compound	symmetry	case	method	γ_surf [J/m^2]
orthorhombic CaCu10Zn2	Fmmm	(133) face	r2SCAN	1.4